Calculations on the reaction MoOCl4 → MoOCl4 (which only trades Cl with the surface, and is left with no bond to it) on Si(100)-(2×1):Cl with one Cl per dimer atom (1.18 nm² supercell) with HSE06-D3(BJ)//r2SCAN+rVV10 (remark: not checked against measurements; a product has no bond to the surface, and might desorb) yield an energy change of reaction from isolated reactants to adsorbed products of -0.40 eV.
With HSE06-D3(BJ)//r2SCAN+rVV10, we obtain for the reaction Mo(cht)(CO)2* + H2 → MoH(cht)(CO)2* + H* (with that H on an atom that held the fragment) on amorphous MoO3 with 4.1 OH per nm² (a model of molybdenum's native oxide), carrying the product of Mo(cht)(CO)3 → Mo(cht)(CO)2* + CO (1.46 nm² cell) (remark: not checked against measurements; one patch of a glass that a learned potential made; the precursor's own reaction is doubtful; the reference surface relaxed to a lower form; the surface rearranged as it relaxed) an energy change of reaction from isolated reactants to adsorbed products of -0.36 eV.
With rev-vdW-DF2//r2SCAN+rVV10, we obtain for the reaction [C2H5O]* + HfCl4 → Cl* + [C2H5O]HfCl3 at a full inhibitor layer of ethanol (bound by EtOH → C2H5O* + ½ H2; 7.8 per nm²), less one molecule per cell, on pristine cubic TaN(100), distorted (1.54 nm² supercell) (remark: not checked against measurements; in the adsorbed product the ligand only bridges to the surface; its electronic state is in doubt; the ideal slab's distortion is peculiar to this cell) an energy change of reaction from isolated reactants to adsorbed products of 1.66 eV.
Calculations on the reaction Ru(dmpd)* + H2 → RuH(dmpd)* + H* (with that H on an atom that held the fragment) on amorphous WO3 with 4.1 OH per nm² (a model of tungsten's native oxide), carrying the product of O-H* + Ru(dmpd)2 → O-Ru(dmpd)* + Hdmpd (1.46 nm² cell) with HSE06-D3(BJ)//r2SCAN+rVV10 (remark: not checked against measurements; its electronic state is in doubt; one patch of a glass that a learned potential made; the path was followed in a higher electronic state; the precursor's own reaction is doubtful) yield an energy change from isolated reactants to adsorbed products, surface annealed of 0.50 eV.